compound  space group  case  method  remark  result
Si (silicon)  -  pair made of a substitutional aluminum dopant and a substitutional gold dopant  HSE06 hybrid DFT  -  binding energy (positive if they attract) (Al_Si(-1) + Au_Si(+1) + h⁺ → Al_Si–Au_Si(+1)) 1.32 eV; binding energy (positive if they attract) (Al_Si(-1) + Au_Si(+1) → Al_Si–Au_Si(0)) 1.17 eV; binding energy (positive if they attract) (Al_Si(-1) + Au_Si(0) → Al_Si–Au_Si(-1)) 0.76 eV; binding energy (positive if they attract) (Al_Si(-1) + Au_Si(-1) → Al_Si–Au_Si(-2)) 0.46 eV
CaBi6V4O20  P-1  Co on V's site, site 2i at 0.34 0.38 0.25  r2SCAN with HSE06 band edges  -  unpaired electrons (charge +2) 2; unpaired electrons (charge 0) 4; unpaired electrons (charge -1) 5; unpaired electrons (charge -2) 4; unpaired electrons (charge -3) 3
NbO2Cl (niobium dioxide chloride)  Pnma, #62  -  r2SCAN+rVV10  -  energy above hull 11 meV/atom; cohesive energy 5.97 eV/atom; density 4.19 g/cm³
C  Fd-3m  Ge on C's site next to Sn on C's site  HSE06 hybrid DFT  Ge_C–Sn_C(0) may not be converged; shallow levels aren't counted  lowest stable charge 0 e
B1 zirconium monocarbide  -  single copper impurity atom  r2SCAN meta-GGA  it replaces C  heat of solution at saturation 1.94 eV; change of volume 9.8 Å³ per solute atom; strongest binding with a neighbouring vacancy 0.02 eV
Ga4Sb3As  I-42m  (101) surface, ending in half a plane of As over Ga, from the bulk band edges  r2SCAN+rVV10  -  electron affinity 4.16 eV
indium aluminum antimonide In3AlSb4  I-42m, #121  vacancy on the indium sublattice, 2a (0, 0, 0)  r2SCAN+rVV10 with HSE06 band edges  -  zero phonon line (hole capture at charge 0) 0.67 eV; relaxation energy (hole capture at charge 0) 0.31 eV; mean phonon energy (hole capture at charge 0) 10 meV; lower bound on the Huang Rhys factor (hole capture at charge 0) 32.9; classical barrier to nonradiative capture (hole capture at charge 0) 0.10 eV; emission peak if radiative (hole capture at charge 0) 0.35 eV
Pd5SbAs  P4/mmm  (112) surface, ending in 2 Pd over PdSbAs  r2SCAN meta-GGA  -  surface energy 0.97 J/m²
calcium cobalt rhodium oxide Ca3CoRhO6  R-3c, #167  (11-20)-oriented surface, outermost layer 2 Ca, subsurface 2 O  r2SCAN meta-GGA  -  work function 3.17 eV
samarium erbium sulfide SmEr3S6  P21/m, #11  (30-1)-oriented surface, outermost layer S, subsurface 2 S, S and 2 S  r2SCAN meta-GGA  4f levels left out  filled surface states above valence top 0.52 eV; empty surface states below conduction bottom 0.18 eV; tensile surface stress averaged over directions 1.3 N/m
Zn4O(AsO4)2  P21/c  O vacancy, site 4e at 0.49 0.17 0.01  HSE06 hybrid DFT  further charges may be stable  transition level above valence band (+2/0) 2.75 eV; transition level below conduction band (+2/0) 1.05 eV
In2GeTe4  I-42m, #121  (001)-oriented surface, outermost layer a half layer of Ge, subsurface 2 Te  r2SCAN+rVV10  -  tensile surface stress averaged over directions 0.7 N/m
rock-salt thulium arsenide  -  (100)-oriented surface, outermost layer TmAs, subsurface TmAs  r2SCAN meta-GGA  -  surface energy 0.79 J/m²
double perovskite Ba2YSbO6  -  (100)-oriented surface, outermost layer YSbO4, subsurface O, from the bulk band edges  r2SCAN meta-GGA  -  ionization energy 5.56 eV
scandium molybdenum oxide Sc2MoO6  P42/mnm, #136  (100)-oriented surface, outermost layer O, subsurface 2 O  r2SCAN meta-GGA  -  surface energy 0.99 J/m²
silver niobium sulfide Ag3NbS4  P-43m, #215  phosphorus replacing sulfur, Δμ at the growth limit of lowest defect ΔHf  r2SCAN+rVV10 with HSE06 band edges  -  formation energy with Fermi level in mid gap 2.46 eV
3C-silicon carbide  -  pair made of a vacancy on the carbon sublattice and an interstitial hydrogen atom  r2SCAN meta-GGA  the atom fills the vacancy  metastable transition level above valence band (+3/+2) 0.52 eV
2H-silver cobalt oxide  -  (10-10)-oriented surface, outermost layer AgO2, subsurface 2 Co, from the bulk band edges  HSE06 hybrid DFT  -  electron affinity 3.75 eV
GaP (gallium(III) phosphide)  -  interstitial vanadium diffusion, q=0, unpaired electrons: 5  r2SCAN meta-GGA  -  migration barrier (in all three dimensions) 0.91 eV
CsRb2SiF7  P4/mbm, #127  (210)-oriented surface, outermost layer CsF (out of CsSiF), subsurface 2 F, Rb, F, Rb, Si (out of CsSiF), F and F, from the bulk band edges  HSE06 hybrid DFT  -  electron affinity -1.02 eV
barium samarium platinum oxide BaSm2PtO5  P4/mbm, #127  zirconium replacing samarium  HSE06 hybrid DFT  further charges may be stable; 4f levels left out  transition level above valence band (+1/0) 3.11 eV; transition level below conduction band (+1/0) 0.79 eV; transition level above valence band (0/-1) 3.11 eV; transition level below conduction band (0/-1) 0.78 eV; transition level above valence band (-1/-3) 3.27 eV; transition level below conduction band (-1/-3) 0.63 eV
magnesium cadmium sulfide Mg4CdS5  I-4m2, #119  vacancy on the sulfur sublattice, Wyckoff 4f, x = 0, y = 0.5, z = 0.05  HSE06 hybrid DFT  -  transition level above valence band (+2/0) 1.76 eV; transition level below conduction band (+2/0) 1.97 eV
CaBr2·6H2O  P321, #150  selenium replacing bromine, Δμ at the growth limit of lowest defect ΔHf  r2SCAN+rVV10 with HSE06 band edges  -  formation energy with Fermi level in mid gap 0.76 eV
Cd2B2O5 (cadmium pyroborate)  P-1, #2  vacancy on the boron sublattice, most favourable growth environment for this defect, position 2i, (x, y, z) = (0.32, 0.87, 0.18)  r2SCAN with HSE06 band edges  -  formation energy with Fermi level at valence band top (charge +2) 1.36 eV; formation energy with Fermi level at valence band top (charge +1) 2.15 eV; formation energy with Fermi level at valence band top (charge 0) 3.40 eV; formation energy with Fermi level at valence band top (charge -1) 5.71 eV; formation energy with Fermi level at valence band top (charge -2) 8.92 eV; formation energy with Fermi level at valence band top (charge -3) 12.43 eV
lanthanum aluminum hydride LaAlH6  R-3m, #166  (01-12)-oriented surface, outermost layer H, subsurface 2 H, from the bulk band edges  r2SCAN meta-GGA  -  ionization energy 6.16 eV
RuIn3 intermetallic  P42/mnm, #136  germanium replacing indium, on the 4c site with fractional coordinates (0, 0.5, 0)  DD-RSH-CAM  -  transition level above valence band (+1/0) 0.37 eV; transition level below conduction band (+1/0) 0.00 eV
Ca3IrO6  P21/c  neutral Ca vacancy, site 2a at 0 0 0, Ca-rich  r2SCAN meta-GGA  -  formation energy 8.07 eV
Zr3AsN  Cmcm, #63  (100)-oriented surface, outermost layer Zr3AsN, subsurface Zr3AsN  r2SCAN meta-GGA  -  surface energy 2.05 J/m²
SrMg4Au intermetallic  Pmma, #51  (001)-oriented surface, outermost layer Sr, subsurface 2 Mg  r2SCAN meta-GGA  -  tensile surface stress averaged over directions 0.4 N/m
α-silver aluminum oxide  -  -  r2SCAN meta-GGA  -  energy above hull 0.0 meV/atom; cohesive energy 5.22 eV/atom; density 6.29 g/cm³
tungsten iron boride WFeB  Pnma, #62  single manganese impurity atom  r2SCAN meta-GGA  it replaces Fe; with a chemical potential of 0.0 eV for the replaced atom  heat of solution from its element -0.18 eV
Cs3Zr7BCl20  R-3c, #167  (10-11)-oriented surface, outermost layer Cl (out of ZrCl3), subsurface 2 Cl (out of ZrCl4), ZrCl (out of ZrCl3), Cl, Zr, Cl, 2 Cl and Zr, from the bulk band edges  r2SCAN+rVV10  -  electron affinity 3.68 eV